* tantalum (space group Im-3m), Al diffusion via vacancies, on the Ta sublattice, in a pair with one Ta vacancy: r²SCAN (remark: not checked against measurements) migration barrier in all three dimensions 0.95 eV, maximum saddle-point energy of the dopant-moving jumps, with the lowest dopant–vacancy pair as zero 0.95 eV, vacancy–solute binding energy, positive for attraction 0.40 eV
* pristine (-111) facet of m-ZrO2, C atom (bonded to H and 2 C; one of 3 alike) of intact adsorbed pyridine, areal coverage of 0.75 per square nanometer: HSE06 ΔSCF on r²SCAN+rVV10 geometries (remark: its lab check passed, but had no case like this) C 1s binding energy (referenced to the vacuum level of the adsorbate-free surface, calibrated to one measured line) 290.89 eV
* gas-phase reaction Sn(nBu)Cl3 → SnHCl3 + C4H8, C4H8: 1-butene: ωB97M-V//PBE0-D3(BJ) (remark: not checked against measurements) ΔH‡ (298 K), one step 282.7 kJ/mol, ΔG‡ (298 K, 1 bar), one step 286 kJ/mol, ΔG‡ (500 K, 1 bar), one step 287 kJ/mol, ΔG‡ (700 K, 1 bar), one step 287 kJ/mol
* isolated neutral B–Os atom pair, lowest-energy electronic solution found, head-on encounter, energy as ECM: scalar-relativistic r²SCAN (remark: not checked against measurements) closest-approach distance at 1000 eV 0.4184 Å, closest-approach distance at 3000 eV 0.2738 Å